crystal; symmetry; case; method; remark; ionization potential [eV]
BaAuBiSe3(010) surface; P2_1/m; film thickness 4.2 Å; PBEsol; doubtful: the cells may differ in a second way, such as a distortion that only some of them made, so their differences needn't come from the stated change; 4.76
LaPdP(11-20) surface; P6_3/mmc; film thickness 6.3 Å; r2SCAN; -; 3.47